Calculated properties

[r2SCAN linear response] chalcopyrite FeAgSe₂ [I4̄2d], transition: Néel: Weiss constant θ from linear-response J_ij = -1138 K, magnon bandwidth from linear-response theory = 143 meV, spin-wave speed c from linear-response exchange parameters = 60.3 km s⁻¹
[r2SCAN linear response] rhombohedral Cr₂S₃ [R3̄], transition: Curie: Weiss constant θ from linear-response J_ij = -27 K; vs experiment: Curie-Weiss temperature = -585 K (rhombohedral, from paramagnetic range above 300 K)
[r2SCAN linear response] ThMn₂Tl₂Se₅ [C2/m], transition: Néel: Weiss constant θ from linear-response J_ij = -299 K, magnon bandwidth from linear-response theory = 32 meV, spin-wave speed c from linear-response exchange parameters = 14.9 km s⁻¹